Calculations on the neutral $\mathrm{V_{Se}}$ defect (3-fold site) in potassium lithium hafnium selenide (K$_{2}$Li$_{2}$HfSe$_{4}$) (space group C2/m, no. 12) (27 atoms/cell) with mBEEF yield a theoretical maximum gap around the Fermi energy of 1.855 eV and a theoretical electronic gap between occupied and empty levels of 0.454 eV.

Calculations on a neutral Sr vacancy in SrCoGe2 (space group R-3m) (32-atom cell, from the pure elements) with r2SCAN meta-GGA yield an E$_{form}$ of 2.81 eV.

Calculations on Pt substituting for Si in FeSi2 (space group P4/mmm) (25% Pt) with HSE06 hybrid DFT yield a density of electronic states g(E) within roughly 0.4 eV on either side of the Fermi level of 0.538 states/eV per atom.

Calculations on the (110) facet of Ga$_{2}$NP (space group Pmc2$_{1}$, no. 26) (d$_{slab}$ = 9.1 Å) with HSE06 hybrid DFT yield a valence band maximum below the vacuum level of 5.82 eV.

Calculations on the (110) facet of fcc RuH (d$_{slab}$ = 11.2 Å) with HSE06 hybrid DFT yield an electron work function of 4.28 eV.

With DFT (PBEsol), we obtain for the $\mathrm{Ta_{Hf}}$ defect (site 1 of 2) in hafnium zirconium carbide (Hf$_{3}$ZrC$_{4}$) (space group P4/mmm, no. 123) (substituted fraction x = 1/12) a density of electronic states g(E) within roughly 0.4 eV on either side of the Fermi level of 0.157 states/eV per atom.

With HSE06 hybrid DFT, we obtain for a neutral Ga vacancy (site 4 of 6) in Ga6N3P2As (space group Pm) (24-atom cell, from the pure elements) (remark: doubtful: it includes the strain energy of another functional's geometry) an E$_{form}$ of 3.57 eV.

With DFT (PBEsol), we obtain for the neutral $\mathrm{Y_{i}}$ defect in Mg-Y-Pd-Ga compound Mg$_{3}$Y$_{3}$PdGa$_{2}$ (space group P31m, no. 157) (pure-element reservoirs, 27-atom supercell) (remark: doubtful: a label or description may not fit the structure that was computed) an E$_{form}$ of 2.78 eV.

With TASK, we obtain for the (101) surface of Rb2TeBr6 (space group I4/m) (18.6 Å film) a valence band maximum below the vacuum level of 6.26 eV.

Calculations on H substituting for N in Hf2ZrCN2 (space group C2/m) (1 in 10) with DFT (PBEsol) yield a density of electronic states g(E) within roughly 0.4 eV on either side of the Fermi level of 0.278 states/eV per atom.

With DFT-LDA, we obtain for a neutral Sc vacancy (next to 3 S and 3 Se) in Sc4SeS3 (space group P63/mmc) (48-atom cell) a density of electronic states g(E) within roughly 0.4 eV on either side of the Fermi level of 0.462 states/eV per atom.

Calculations on the (100) facet of scandium titanium tin oxide (Sc$_{2}$Ti$_{2}$Sn$_{2}$O) (space group I4/mmm, no. 139) (d$_{slab}$ = 8.2 Å) with HSE06 hybrid DFT (remark: doubtful: it includes the strain energy of another functional's geometry) yield an E$_{surf}$ of 1.41 J/m2.

Calculations on rubidium on the potassium site (site 1 of 2) in K₂TlAsCl₆ (space group No. 146) (on 1 of 6 sublattice sites) with DD-RSH-CAM yield a theoretical maximum gap around the Fermi energy of 3.678 eV and a theoretical electronic gap between occupied and empty levels of 3.678 eV.

Calculations on the (10-10) facet of iron silicide (Fe$_{2}$Si) (space group P-62m, no. 189) (d$_{slab}$ = 22.2 Å) with r2SCAN+rVV10 yield a net magnetization of 1.47 μB per atom.

With HSEsol, we obtain for a neutral Ga-on-Zn antisite (4-fold site) in Ba2PdZn3Ga4 (space group P-4m2) (30-atom cell) a density of electronic states g(E) within roughly 0.4 eV on either side of the Fermi level of 0.388 states/eV per atom.

Calculations on Pb substituting for Sn in Mg4Au2Sn (space group R-3m) (1 in 4) with OFR2 (remark: doubtful: it includes the strain energy of another functional's geometry) yield a substitution energy of 0.16 eV.

Calculations on the (110) facet of Ta-Mo-Pt compound Ta$_{5}$Mo$_{4}$Pt (space group P4/mmm, no. 123) (d$_{slab}$ = 4.6 Å) with r2SCAN+SOC yield an electron work function of 4.58 eV.

With HSE06 hybrid DFT, we obtain for the Fe-Mo-Co compound FeMoCo$_{16}$ (space group C2/m, no. 12) a net magnetization of 1.83 μB per atom.

Calculations on the (010) facet of cesium potassium osmium oxide (Cs$_{2}$K$_{2}$OsO$_{4}$) (space group C2/m, no. 12) (d$_{slab}$ = 9.6 Å) with AM05 (remark: doubtful: it includes the strain energy of another functional's geometry) yield an E$_{surf}$ of 0.43 J/m2.

Calculations on the $\mathrm{Pb_{Pd}}$ defect in Pd-In compound Pd$_{3}$In (space group Pm-3m, no. 221) (substituted fraction x = 1/24) with DFT-LDA yield a density of electronic states g(E) within roughly 0.4 eV on either side of the Fermi level of 0.531 states/eV per atom.

With r2SCAN+rVV10, we obtain for the Ba-Sr-Pd compound Ba$_{2}$Sr$_{3}$Pd (space group Immm, no. 71) a density of electronic states g(E) within roughly 0.2 eV on either side of the Fermi level of 0.884 states/eV per atom.

Calculations on Ag$_{2}$HPO$_{4}$ (space group P3$_{1}$12, no. 151) with HSE06 hybrid DFT yield a theoretical maximum gap around the Fermi energy of 2.959 eV and a theoretical electronic gap between occupied and empty levels of 2.959 eV.

Calculations on the neutral $\mathrm{Si_{Bi}}$ defect (site 2 of 2) in La$_{8}$SiBi$_{5}$ (space group I-4, no. 82) (pure-element reservoirs, 28-atom supercell) with DFT (PBEsol) yield an E$_{form}$ of 0.80 eV.

Calculations on a nanosheet of YbOBr (space group P4/nmm, no. 129) (thickness 1 layer) with vdW-DF2 (remark: 4f levels left out) yield a valence band maximum below the vacuum level of 7.66 eV.

Calculations on the $\mathrm{Fe_{Si}}$ defect in monoclinic Cu$_{2}$SiS$_{3}$ (space group Cc, no. 9) (substituted fraction x = 1/6) with DFT-LDA (remark: doubtful: it includes the strain energy of another functional's geometry) yield a substitution energy of 1.31 eV.

Calculations on the Fe-Co compound Fe$_{2}$Co$_{5}$ (space group C2/m, no. 12) with HSE06 hybrid DFT yield a theoretical band-gap energy of 0.00 eV.

Calculations on the (11-20) facet of Rb$_{4}$SeTe (space group R-3m, no. 166) (d$_{slab}$ = 5.8 Å) with HSE06 hybrid DFT yield an E$_{surf}$ of 0.18 J/m2.

Calculations on Sr3HfV2O9 (space group P-3m1) with r2SCAN+rVV10 yield a density of electronic states g(E) within roughly 0.4 eV on either side of the Fermi level of 0.205 states/eV per atom, a spin polarization around the Fermi energy of 98.16 % and a largest local spin magnetic moment μ$_{spin}$ of 0.880 μ_B.

With r2SCAN meta-GGA, we obtain for hafnium titanium nitride (HfTi$_{7}$N$_{8}$) (space group C2/m, no. 12) a density of electronic states g(E) within roughly 0.4 eV on either side of the Fermi level of 0.414 states/eV per atom.

Calculations on a neutral Al vacancy (site 3 of 4) in Al6As5Sb (space group Pmm2) (72-atom cell) with r2SCAN meta-GGA yield a mean outward displacement of first-shell atoms from the defect site of -0.069 Å and a largest host-atom relaxation distance of 0.128 Å.

With r2SCAN+SOC, we obtain for the (11-20) facet of InAl$_{2}$P$_{2}$Sb (space group P3m1, no. 156) (d$_{slab}$ = 6.1 Å) a valence band maximum below the vacuum level of 5.17 eV.

With r2SCAN meta-GGA, we obtain for the (110) facet of Ca-Au-Ga compound Ca$_{2}$AuGa (space group Fm-3m, no. 225) (d$_{slab}$ = 5.1 Å) an E$_{surf}$ of 0.70 J/m2.